DFT results

the reaction CH3CH2I* → CH2CH2I* + H* on Ru(0001) precovered with 2.9 PF3 per nm² (1.02 nm² cell) was studied in RPBE//rev-vdW-DF2 (remark: any barrier to entering the layer is left out), where its E<sub>a</sub>,app (from the gas-phase reactant) equals 0.96 eV.
Within r2SCAN+rVV10//rev-vdW-DF2, HI(ads) → H(ads) + I(ads) over Mo(110) at 2.9 nm⁻² (CH<sub>3</sub>)<sub>3</sub>CN precoverage (1.75 nm² cell) (remark: the same calculation in rev-vdW-DF2 missed its lab check on clean surfaces' barriers; any barrier to entering the layer is left out; the saddle is mainly another motion than the bond's breaking) is found to have an E<sub>a</sub>,app (from the gas-phase reactant) of -0.65 eV.